Calculated properties

RPBE//rev-vdW-DF2 predicts that the reaction Ta(N(CH3)2)2* → Ta(N(CH3)2)* + N(CH3)2* on Si-terminated TaSi2(10-12) has an activation energy (E_a) relative to the adsorbed reactant state of 0.54 eV.